{"compound": "Cu₂SF", "space_group": "R-3m, No. 166", "method": "r2SCAN", "hyperbolic bandwidth [eV]": 0.23, "mean imaginary dielectric constant ε₂ due to interband transitions at wavelengths of 800 to 2500 nm": 7.4}
{"compound": "LaMg5Ag4", "space_group": "P4/mmm", "method": "r2SCAN", "hyperbolic bandwidth [eV]": 0.00, "mean imaginary dielectric constant ε₂ due to interband transitions at wavelengths of 800 to 2500 nm": 44}
{"compound": "Sc6Rh5Ge", "space_group": "Immm", "method": "r2SCAN", "hyperbolic bandwidth [eV]": 0.00, "mean imaginary dielectric constant ε₂ due to interband transitions at wavelengths of 800 to 2500 nm": 46}
{"compound": "GaSn", "space_group": "Cmcm, No. 63", "method": "r2SCAN", "hyperbolic bandwidth [eV]": 0.00, "mean imaginary dielectric constant ε₂ due to interband transitions at wavelengths of 800 to 2500 nm": 73}
{"compound": "Pd₇GaP₂Te₂", "space_group": "I4/mmm, No. 139", "method": "r2SCAN", "hyperbolic bandwidth [eV]": 0.37, "mean imaginary dielectric constant ε₂ due to interband transitions at wavelengths of 800 to 2500 nm": 37}
{"compound": "Zr₆CoPd", "space_group": "I4/mmm, No. 139", "method": "r2SCAN", "hyperbolic bandwidth [eV]": 0.00, "mean imaginary dielectric constant ε₂ due to interband transitions at wavelengths of 800 to 2500 nm": 52}
{"compound": "CaIn15Sn4", "space_group": "P4/mmm", "method": "r2SCAN", "hyperbolic bandwidth [eV]": 0.00, "mean imaginary dielectric constant ε₂ due to interband transitions at wavelengths of 800 to 2500 nm": 87}
{"compound": "Hf₂BBi", "space_group": "R-3m, No. 166", "method": "r2SCAN", "hyperbolic bandwidth [eV]": 0.00, "mean imaginary dielectric constant ε₂ due to interband transitions at wavelengths of 800 to 2500 nm": 22}
{"compound": "Sc₅ZrPd₄", "space_group": "P4/mmm, No. 123", "method": "r2SCAN", "hyperbolic bandwidth [eV]": 0.00, "mean imaginary dielectric constant ε₂ due to interband transitions at wavelengths of 800 to 2500 nm": 32}
{"compound": "SrY₂In₃", "space_group": "P4/mmm, No. 123", "method": "r2SCAN", "hyperbolic bandwidth [eV]": 0.00, "mean imaginary dielectric constant ε₂ due to interband transitions at wavelengths of 800 to 2500 nm": 34}
{"compound": "CaYPt", "space_group": "C2/m, No. 12", "method": "r2SCAN", "hyperbolic bandwidth [eV]": 0.00, "mean imaginary dielectric constant ε₂ due to interband transitions at wavelengths of 800 to 2500 nm": 30}
{"compound": "BaAu4Sn", "space_group": "Cmcm", "method": "r2SCAN", "hyperbolic bandwidth [eV]": 0.00, "mean imaginary dielectric constant ε₂ due to interband transitions at wavelengths of 800 to 2500 nm": 33}